## interstitial N near the interface of SiO2 on Si3N4, 5.6 Å into the amorphous SiO2 from interface 1, bonded to 1 O + 1 Si at charge 0, bonded to 1 O + 2 Si at charge -1
TASK results
remark: one site in one model; shallow levels aren't counted
lowest-formation-energy charge state with the Fermi level at the valence band edge of amorphous Si3N4: 0.00 e
defect charge state with the Fermi level at the conduction band edge of amorphous Si3N4: -1 e